Compound; System; Method; Remark; (+2/+1) charge transition level above the a-InGaZnO₄ VBM [eV]
substitutional tungsten (W_Ga) with additional hydrogen near the a-SiO₂/a-InGaZnO₄ heterointerface; 2.7 Å into the amorphous InGaZnO4 from interface 1; DFT-r2SCAN; "one site in one model; one charge is only metastable; the glass itself may hold the carrier; includes a wider rearrangement of the stack; the same calculation in HSE06 missed its lab check"; 2.02